Computed values

- orthorhombic Hf2Pt3Rh3 (space group Pmmm): r2SCAN meta-GGA plasma frequency 4.79 eV, rms Fermi velocity 4.46 ×10⁵ m/s, resistivity times mean free path 10.5 ×10⁻¹⁶ Ω m², lowest plasma frequency 4.20 eV, highest plasma frequency 5.15 eV, resistivity times mean free path along best axis 9.08 ×10⁻¹⁶ Ω m²
- orthorhombic AgCuZn6 (space group Pmm2): r2SCAN meta-GGA plasma frequency 7.94 eV, rms Fermi velocity 12.6 ×10⁵ m/s, resistivity times mean free path 10.2 ×10⁻¹⁶ Ω m², lowest plasma frequency 7.42 eV, highest plasma frequency 8.66 eV, resistivity times mean free path along best axis 9.10 ×10⁻¹⁶ Ω m²
- hexagonal CuInTi (space group P6_3/mmc): r2SCAN meta-GGA plasma frequency 3.09 eV, rms Fermi velocity 2.91 ×10⁵ m/s, resistivity times mean free path 16.2 ×10⁻¹⁶ Ω m², lowest plasma frequency 2.25 eV, highest plasma frequency 4.32 eV, resistivity times mean free path along best axis 8.87 ×10⁻¹⁶ Ω m²
- monoclinic La8Rh3Ru2 (space group C2/m): r2SCAN meta-GGA plasma frequency 2.38 eV, rms Fermi velocity 3.34 ×10⁵ m/s, resistivity times mean free path 31.0 ×10⁻¹⁶ Ω m², lowest plasma frequency 2.32 eV, highest plasma frequency 2.44 eV, resistivity times mean free path along best axis 29.7 ×10⁻¹⁶ Ω m²
- tetragonal Ba2In3Pd4Sb (space group P-4m2): r2SCAN meta-GGA plasma frequency 3.75 eV, rms Fermi velocity 5.62 ×10⁵ m/s, resistivity times mean free path 20.4 ×10⁻¹⁶ Ω m², lowest plasma frequency 2.20 eV, highest plasma frequency 4.33 eV, resistivity times mean free path along best axis 15.3 ×10⁻¹⁶ Ω m²
- orthorhombic Cu2SnTi (space group Pmmn): r2SCAN meta-GGA plasma frequency 3.69 eV, rms Fermi velocity 3.66 ×10⁵ m/s, resistivity times mean free path 14.0 ×10⁻¹⁶ Ω m², lowest plasma frequency 2.79 eV, highest plasma frequency 4.17 eV, resistivity times mean free path along best axis 10.9 ×10⁻¹⁶ Ω m²
- monoclinic MnS8Ti4 (space group C2/m): r2SCAN meta-GGA plasma frequency 1.76 eV, rms Fermi velocity 2.81 ×10⁵ m/s, resistivity times mean free path 48.2 ×10⁻¹⁶ Ω m², lowest plasma frequency 0.93 eV, highest plasma frequency 2.61 eV, resistivity times mean free path along best axis 23.8 ×10⁻¹⁶ Ω m²
- ScHfAl (space group I4mm): r2SCAN meta-GGA plasma frequency 3.89 eV, rms Fermi velocity 4.14 ×10⁵ m/s, resistivity times mean free path 14.1 ×10⁻¹⁶ Ω m², lowest plasma frequency 2.84 eV, highest plasma frequency 4.32 eV, resistivity times mean free path along best axis 11.8 ×10⁻¹⁶ Ω m²
- cubic AgCaSnY (space group F-43m): r2SCAN meta-GGA plasma frequency 3.63 eV, rms Fermi velocity 5.69 ×10⁵ m/s, resistivity times mean free path 22.9 ×10⁻¹⁶ Ω m²
- monoclinic Ag5Br12Mn (space group C2/m): r2SCAN+rVV10 plasma frequency 1.03 eV, rms Fermi velocity 1.35 ×10⁵ m/s, resistivity times mean free path 69.5 ×10⁻¹⁶ Ω m², lowest plasma frequency 0.89 eV, highest plasma frequency 1.18 eV, resistivity times mean free path along best axis 56.1 ×10⁻¹⁶ Ω m²
- La2Rh5Ge4 (space group Fmmm): r2SCAN meta-GGA plasma frequency 3.47 eV, rms Fermi velocity 4.35 ×10⁵ m/s, resistivity times mean free path 19.9 ×10⁻¹⁶ Ω m², lowest plasma frequency 2.41 eV, highest plasma frequency 4.88 eV, resistivity times mean free path along best axis 11.4 ×10⁻¹⁶ Ω m²
- monoclinic AuRh2Zn8 (space group C2/m): r2SCAN meta-GGA plasma frequency 4.98 eV, rms Fermi velocity 7.95 ×10⁵ m/s, resistivity times mean free path 16.5 ×10⁻¹⁶ Ω m², lowest plasma frequency 4.54 eV, highest plasma frequency 5.28 eV, resistivity times mean free path along best axis 15.0 ×10⁻¹⁶ Ω m²
- tetragonal Mn3Rh (space group I4/mmm): r2SCAN meta-GGA plasma frequency 2.80 eV, rms Fermi velocity 3.10 ×10⁵ m/s, resistivity times mean free path 21.2 ×10⁻¹⁶ Ω m², lowest plasma frequency 2.23 eV, highest plasma frequency 3.04 eV, resistivity times mean free path along best axis 18.5 ×10⁻¹⁶ Ω m²
- hexagonal La10O3Si8 (space group P6/mmm): r2SCAN meta-GGA plasma frequency 1.93 eV, rms Fermi velocity 2.61 ×10⁵ m/s, resistivity times mean free path 37.8 ×10⁻¹⁶ Ω m², lowest plasma frequency 1.71 eV, highest plasma frequency 2.31 eV, resistivity times mean free path along best axis 32.3 ×10⁻¹⁶ Ω m²
- orthorhombic HfTe (space group Pnma): r2SCAN meta-GGA plasma frequency 2.09 eV, rms Fermi velocity 3.35 ×10⁵ m/s, resistivity times mean free path 41.0 ×10⁻¹⁶ Ω m², lowest plasma frequency 1.78 eV, highest plasma frequency 2.43 eV, resistivity times mean free path along best axis 29.7 ×10⁻¹⁶ Ω m²
- Zn9In3Ga2 (space group Immm): r2SCAN meta-GGA plasma frequency 8.48 eV, rms Fermi velocity 11.9 ×10⁵ m/s, resistivity times mean free path 8.54 ×10⁻¹⁶ Ω m², lowest plasma frequency 7.67 eV, highest plasma frequency 9.03 eV, resistivity times mean free path along best axis 7.80 ×10⁻¹⁶ Ω m²